First-principles data

We ran HSE12s on Sr2HfNbSe6 (space group P4/mmm) and found that its calculated energy gap is 0.00 eV. We ran DFT-r2SCAN on Ti4O5 (space group I4/m) (+2% biaxial strain in the (001) plane) and found that its perpendicular strain ε_⊥ along the (001) normal is -0.918 %. When CaMgGa4 (space group #191) (on the lattice of SrMgGa4) is calculated with DFT-r2SCAN, the mean nearest-neighbour distance is 2.804 Å and the ⟨d_NN⟩ (Ca site, 14-fold coordination) is 3.371 Å. When TlScO2 (space group #46) is calculated with DFT-PBEsol, the orientationally averaged effective hole mass (harmonic average) is 1.293 mₑ. When In3GaSb4 (space group I-42m) is calculated with SCAN (remark: doubtful: it includes the strain energy of another functional's geometry), the E_f is -0.17 eV atom⁻¹. When CrNi6Al (space group #123) is calculated with AM05, the density of states within about 0.2 eV of the Fermi energy is 0.852 states/eV per atom, the electron spin polarization in an energy window around E_F is 59.48 % and the largest on-site spin moment is 1.249 μB. When Re5Si (space group Cmmm) is calculated with DFT-PBEsol, the density of states within about 0.2 eV of the Fermi energy is 1.017 states/eV per atom. We ran DFT-PBEsol on V3Mo2Cr4 (space group #164) (+3% shear strain between [1-100] and [11-20]) and found that its density of states within about 0.2 eV of the Fermi energy is 0.567 states/eV per atom, its strain energy is 3.251 meV per atom and its shear stress is 2.814 GPa.